DFT results

| Crystal | Symmetry | Case | Method | Remark | Result |
|---|---|---|---|---|---|
| HfMnIrSn | F-43m | - | optB88-vdW+SOC | - | calculated minimum vertical band gap 0.252 eV |
| Mg2Zn3O5 | Imm2 | (001)-plane biaxial strain: -4.5% | BLYP | - | electron effective mass 0.27 m₀ |
| MoRuCoAl | Pmmm | fixed TaRuCoAl cell | BEEF-vdW | - | electronic density of states near the Fermi level (within about 0.2 eV) 0.557 states/eV per atom; mean magnitude of the group velocity on the Fermi surface 4.019 10⁵ m/s; spin polarisation of the electronic states near the Fermi level 48.10 %; maximum local spin moment 1.279 μ_B; spin-orbit-induced magnetic anisotropy energy (positive for an easy axis) 0.084 meV atom⁻¹; MCA energy density (+ easy axis, − easy plane) 0.992 MJ/m³ |
| Hg3Mg3SSe5 | P3m1 | - | vdW-DF-cx | - | ΔEf -0.78 eV/atom |
| ScAlN2 | Cm | - | DFT-r2SCAN | - | V/N 10.0 Å³/atom |
| Ca2BiNbO6 | C2/m | - | r²SCANh | - | calculated band gap Eg 2.88 eV |
| BaAsO3 | Fm-3m | - | SevenNet-l3i5 (machine-learned potential) | - | VRH shear modulus G 53.79 GPa; Young's modulus (Voigt–Reuss–Hill average) 140.2 GPa; ν (Hill average) 0.303; isotropic aggregate VP 5.499 km/s; aggregate shear-wave velocity VS 2.921 km/s; Debye temperature ΘD from the average sound velocity 406.1 K |
| Zn4SSe3 | Pmm2 | - | DFT-PBEsol | - | mh* (harmonic average over directions) 0.269 m₀ |
| ZrTiSi | P-62m | - | SevenNet-l3i5 (machine-learned potential) | - | V/N 17.7 Å³/atom |
| CaMnAsH | P4/nmm | - | DFT-HSE06 | - | electronic density of states near the Fermi level (within about 0.2 eV) 0.232 states/eV per atom; spin polarisation of the electronic states near the Fermi level -11.45 %; maximum local spin moment 2.804 μ_B |
| Ti6NbAl5 | Cmmm | - | SevenNet-l3i5 (machine-learned potential) | doubtful: it relaxed to a cell whose proportions differ from the given one's by over 8%; without LO-TO splitting | highest optical phonon frequency at Γ 345 1/cm |
| ZrPtSi | P-62m | - | DFT-PBEsol | - | bulk modulus B0 197 GPa |
| SnSi4O9 | C2 | at 3 gigapascals | DFT-HSE06 | doubtful | electron effective mass 1.36 m₀ |
| Pb2CdS2Se | Imm2 | - | DFT-HSE06 | - | electron effective mass 0.19 m₀ |
| CaCd3Se2Te2 | P3m1 | - | DFT-r2SCAN | doubtful: the cell is unstable against strain in DFT | elastic stiffness c11 52.98 GPa; elastic stiffness c12 32.59 GPa; elastic stiffness c13 29.63 GPa; elastic stiffness c33 69.80 GPa; elastic stiffness c44 -10.57 GPa |
| Cu5Co2Ni5 | C2/m | - | DFT-PBEsol | - | ΔEf 0.07 eV/atom |
| Fe2Ni2OsIr7 | Cmm2 | - | DFT-PBEsol | - | magnetic moment 0.43 μB/atom |
| MoRuAl | P-6m2 | - | DFT-r2SCAN | - | Debye temperature ΘD from the average sound velocity 404.6 K |
| HfTi2S4Se2 | P-3m1 | - | DFT-r2SCAN | doubtful: it includes the strain energy of another functional's geometry | ΔEf -1.55 eV/atom |
| HfSiC2 | R3m | ε_[0001] = +0.75%, uniaxial | DFT-r2SCAN | - | median of the energy distribution of optical transitions 4.872 eV; total energy per atom referenced to zero strain 0.789 meV atom⁻¹; uniaxial stress (+ tensile, − compressive) 2.635 GPa |
| GaB3N2As2 | Pmm2 | - | rev-vdW-DF2 | - | ΔEf 0.32 eV/atom |
| CaSc2Zn6 | P6/mmm | - | optB88-vdW | - | V/N 18.2 Å³/atom |
| V11Mn | Immm | - | DFT (LDA) | - | calculated band gap Eg 0.00 eV |
| NbWMo | C2/m | at 4 gigapascals | DFT-r2SCAN | doubtful: the average over energy may be far from the value at the Fermi level itself, and can even change the other way | electronic density of states near the Fermi level (within about 0.2 eV) 0.461 states/eV per atom |